Computed values

| Formula | Symmetry | System | Method | Remark | Result |
|---|---|---|---|---|---|
| gas-phase dissociative ionization e⁻ + Nb(NtBu)Cl2 → NbCl2⁺ + NtBu + 2 e⁻ | - | - | r2SCAN-D4//ωB97X-D3(BJ) | not checked against measurements | 0 K thermochemical threshold energy 13.29 eV |
| NaCl-type mercury telluride | - | r2SCAN-relaxed structure | PBEsol + Boltzmann transport with a constant mean free path | the same calculation in r2SCAN missed its lab check; without dispersion, so weakly bound layers or chains may lie too far apart; the lattice has imaginary phonons at 295 K in one or more functionals; the mean Hall coefficient's sign depends on the scattering that is assumed | ordinary low-field Hall coefficient R$_H$ at 295 K (negative for electrons) 1.47 ×10⁻¹⁰ m³/C |
| silicon carbide | P6$_3$mc | N substituting for C at the 90° C-core basal Shockley partial, 4H polytype, Burgers vector 1/3⟨1-100⟩, line along ⟨11-20⟩, glide plane (0001), core structure: glide set, with the double-period reconstruction, one defect per 12.3 Å of line | r2SCAN | - | nearest-neighbour distance of N in the bulk, charge state +1 1.91 Å; q_Löwdin(N), bulk, defect charge +1 -0.87 e |
| the gas-phase dissociation WSCl3⁺ → WCl3 + S⁺ | - | - | ωB97M-V//ωB97X-D3(BJ) | not checked against measurements | 0 K dissociation energy 7.32 eV |
| HZO | Pc | vacancy-fluorine pair (Vac$_\text{O}$–F$_\text{O}$), alloy with ordered site occupancies, energetically preferred defect structure taken separately for each charge | HSE06 | not checked against measurements | lowest of the three principal elastic dipole components, charge -3, Fermi level pinned to the VBM (positive = lattice dilation) -4.2 eV; median eigenvalue of P$_{ij}$ for q = -3 and E$_F$ = E$_v$ (positive = lattice expansion) 14.5 eV; largest eigenvalue of the defect force-dipole tensor at charge -3, with the Fermi level at the valence band edge (positive when the defect expands the lattice) 20.7 eV |
| hafnium oxide | P4$_2$/nmc | molybdenum at an interstitial site (Mo$_\text{i}$) | G₀W₀@r2SCAN + r2SCAN relaxation energies | a lower state may be missing; less sure for a partly filled d or f shell; an unsure finite-size correction; the host's gap may be too narrow; not converged with the cell's size; not checked against measurements | charge-state transition level (3+/4+) referenced to the VBM 2.79 eV; charge-state transition level (2+/3+) referenced to the VBM 3.05 eV |
| methylated amorphous SiO$_2$ as a model for SiOCH, with 2.8 Si–CH$_3$ nm⁻² and 1.4 OH nm⁻² | - | reaction Ru(tmm)(CO)3 → Ru(tmm)(CO)2* + CO (Ru(tmm)(CO)3 = tricarbonyl(trimethylenemethane)ruthenium) at a full inhibitor layer of butyl(dimethylamino)dimethylsilane (bound by SiMe2(nBu)(NMe2) + H* → SiC6H15* + C2H7N; 0.7 per nm²), slab cell with a surface area of 1.45 nm² | HSE06-D3(BJ)//r2SCAN+rVV10 | not checked against measurements; from a constrained structure, not a true saddle; one patch of a glass that a learned potential made; the slab may have a lower form | TS energy relative to separated reactants 1.32 eV; barrier height measured from the adsorbed state 1.99 eV; transition-state destabilization by the inhibitor (positive if raised), inhibited minus uninhibited surface at their respective best sites 0.16 eV |
| CCH$_2$CH$_2$CCCHCHC adsorbed on the Ru(0001) surface | - | - | rev-vdW-DF2 | this method missed its lab check | ΔE$_f$ [CH$_4$(g)/H$_2$(g) reference] 6.57 eV |
| amorphous indium gallium zinc oxide with an atomic ratio of In:Ga:Zn = 1:2:1 | - | O atom (bonded to 1 In and 2 Ga; 3.50 Å from the defect) at an O vacancy holding one H (charge +1; as H on metal; the missing O was bonded to 1 In, 2 Ga and 1 Zn; nearest metals Ga at 1.8 Å, Ga at 2.1 Å, In at 2.2 Å, Zn at 2.4 Å and Zn at 3.6 Å) | r2SCAN | such values missed their lab check; a learned potential made the glass | ¹⁷O quadrupole coupling C_Q (eQV_zz/h) 6.53 MHz; η$_Q$ 0.20 |
| complexation equilibrium [Ni(H$_2$O)$_6$]²⁺ + C$_7$H$_3$NO$_4$²⁻ ⇌ [Ni(C$_7$H$_3$NO$_4$)(H$_2$O)$_3$] + 3 H$_2$O in water | - | ligand, in any protonation state: dipicolinate | ωB97M-V/SMD//B3LYP-D4 with 12 explicit outer waters | this method missed its lab check; the method's mean absolute error on like measurements is 1.8 log units; a structure keeps a stray imaginary mode | log K for binding at 25 °C 12.1; ΔG° of reaction at 25 °C -69.3 kJ mol⁻¹ |
| gas-phase dissociative ionization e⁻ + InH2Ph → InH2 + Ph⁺ + 2 e⁻ | - | - | CCSD(T)//ωB97X-D3(BJ) | not checked against measurements | 0 K thermochemical threshold energy 11.49 eV |
| aqueous cleavage of the Si-O bond of Si(CH3)(OH)2-OSiH3 (a cluster model of a low-k organosilicate) by NH2OH (by its O) | - | microsolvated by 3 extra waters, 1 mol/L etchant, associative route | PBE0-D3(BJ)/SMD//B3LYP-D4 | this method missed its lab check | G$_{rel}$ of the reactant complex (RC) at 25 °C, with the infinitely separated reactants set to zero 13.5 kJ mol⁻¹; G(TS1) − G(separated reactants) for Si–O formation at 25 °C 55.5 kJ mol⁻¹; ΔG$_{IM}$ relative to the sum of the isolated reactants (adduct intermediate, T = 25 °C) 51.7 kJ mol⁻¹; relative free energy of TS2 at 25 °C (Si-O cleavage, separated reactants taken as zero) 95.3 kJ mol⁻¹; Gibbs energy ΔG of the post-reactive complex relative to the reactants at infinite separation (25 °C) 36.2 kJ mol⁻¹ |
| gaseous NbCl2⁻ | - | triplet, anion of: niobium dichloride | B2GP-PLYP-D3(BJ)//ωB97X-D3(BJ) | the singlet is spin-contaminated, so the true gap is probably about twice this; a ground state's spin is unsure | electronic energy difference (singlet minus triplet) 0.23 eV |
| gaseous Si(NH2)(OMe)3 | - | name: aminotrimethoxysilane | binary-encounter-Bethe (BEB) theory on Hartree-Fock orbitals with an ωB97M-V threshold | not checked against measurements | total electron-impact ionization cross section Q$_{ion}$(10 eV) 0.0141 Å²; total electron-impact ionization cross section Q$_{ion}$(12 eV) 0.241 Å²; total electron-impact ionization cross section Q$_{ion}$(15 eV) 1.40 Å²; total electron-impact ionization cross section Q$_{ion}$(20 eV) 4.49 Å²; total electron-impact ionization cross section Q$_{ion}$(30 eV) 10.2 Å²; total electron-impact ionization cross section Q$_{ion}$(50 eV) 15.5 Å² |
| a-Al$_2$O$_3$ | - | one Ne atom | rev-vdW-DF2 on r2SCAN+rVV10 geometries | not checked against measurements; a learned potential made the glass | incorporation energy at the lowest-energy site (relative to the isolated gas species, negative if bound, median of 5 supercells) 0.33 eV |
| Al(dmap) adsorbed on Al/Ni-terminated NiAl(110) | - | dmap: 1-dimethylamino-2-propoxide | r2SCAN+rVV10//rev-vdW-DF2 | the same calculation in rev-vdW-DF2 missed its lab check | formation energy E$_f$ with respect to solid aluminum and gaseous CH$_4$, H$_2$O, NH$_3$ and H$_2$ 2.25 eV |
| amorphous ternary oxide containing indium and zinc in a mole ratio of 1 to 5 | - | O atom (bonded to 2 In and 2 Zn at 2.06 to 2.11 Å), defect-free, melt-quenched sample 1 | LAK on r2SCAN geometries | such values missed their lab check; a learned potential made the glass | ¹⁷O quadrupole coupling C_Q (eQV_zz/h) -2.13 MHz |
| interstitial Cl in a stack with an a-Al$_2$O$_3$ dielectric and Mo(110) top and bottom electrodes | - | at interface 1, 2.6 Å away from the last atomic plane of the electrode, 8.9×10¹³ cm⁻² | HSE06 | one site in one model; not checked against measurements | defect formation energy for electrons exchanged with the electrode Fermi level, with respect to Cl$_2$ molecules -1.53 eV |
| exchange reaction NbCl$_5$(g) + BH$_3$(g) → NbHCl$_4$(g) + BH$_2$Cl(g) | - | - | collision-limit rate theory on PBE0-D3(BJ)//ωB97X-D3(BJ) | not checked against measurements; no saddle was found, and the real rate may be far lower | decadic logarithm of an upper limit on the reaction rate constant in cm³ per molecule per second at 100 °C in the high-pressure limit -9.2; decadic logarithm of an upper limit on the reaction rate constant in cm³ per molecule per second at 200 °C in the high-pressure limit -9.2; decadic logarithm of an upper limit on the reaction rate constant in cm³ per molecule per second at 300 °C in the high-pressure limit -9.1; decadic logarithm of an upper limit on the reaction rate constant in cm³ per molecule per second at 400 °C in the high-pressure limit -9.1 |
| monoclinic (P21/c) Hf0.5Zr0.5O2 with Ce on 12.5% of the cation sites | - | clamped to the polar phase's (001) plane at 0% biaxial strain, in its own lowest orientation, one quasi-random Hf14Zr14Ce4O64 cell | r2SCAN+rVV10 | - | mass density 7.866 g/cm3; effective polar phonon wavenumber 333 cm^-1 |
| electron-impact ion-pair formation from gas-phase GeH$_3$(CF$_3$) giving GeH$_2$(CF$_3$)⁺ and H⁻ | - | - | B2GP-PLYP-D3(BJ)//ωB97X-D3(BJ) | not checked against measurements | 0 K thermochemical threshold energy 11.42 eV |
| gallium arsenide | F$\bar{4}$3m | Si_As at the As core of the vacancy-type Frank partial dislocation, Burgers vector b = 1/3⟨111⟩, dislocation line ∥ ⟨110⟩, stacking fault plane (111), most stable core found, defect spacing along the line 16.0 Å | HSE06 on r2SCAN geometries | not checked against measurements; includes the potential of a charged line, which depends on the cell | (+1/0) transition level above the bulk valence band maximum for the defect at the dislocation core 0.45 eV; (0/-1) transition level above the bulk valence band maximum for the defect at the dislocation core 0.48 eV |
| O vacancy with added N near the amorphous Al$_2$O$_3$/amorphous InGaZn$_4$O$_7$ interface | - | 0.2 Å deep in a-InGaZn$_4$O$_7$, measured from interface 2 | HSE06 | one site in one model; the glass itself may hold the carrier; this method missed its lab check | defect level (+2/0) above E$_V$ of a-InGaZn$_4$O$_7$ 1.79 eV |
| the aqueous cleavage of the Si-Ge bond of SiH(SiH3)2-GeH3 (a cluster model of SiGe) by F⁻ | - | 3 further explicit waters, etchant at 1 mol/L, associative path | ωB97M-V/C-PCM//B3LYP-D4 | this method missed its lab check; the change with temperature is unreliable; ωB97M-V's barriers for Ge and SiGe are far above those from measured etch rates | log10 of the per-bond transition state theory rate in s⁻¹ at 80 °C in 1 M etchant -1.3 |